Formula & Symmetry & Theory & Remark & Result \\
\hline
Cu$_{2}$La$_{2}$CaO$_{6}$ & I4/mmm & r2SCAN meta-GGA & - & V$_{zz}$ at the Ca nucleus -1.26 ×10²¹ V/m²; EFG asymmetry (Ca) 0.00; magnitude of e²qQ/h at the Ca site 1.24 MHz; highest zero-field quadrupole resonance frequency of the Ca nuclei 0.267 MHz; V$_{zz}$ at the La nucleus -17.9 ×10²¹ V/m²; EFG asymmetry (La) 0.00 \\
ErSO$_{5}$H & P2$_{1}$/c & r2SCAN meta-GGA & 4f levels left out & hydrostatic pressure coefficient of the energy gap 58.3 meV/GPa; calculated volume deformation potential of the band gap a$_{V}$ -4.25 eV; calculated direct band gap deformation potential ∂E$_{g}$,dir/∂ln V -4.25 eV; hydrostatic bulk modulus 72.9 GPa \\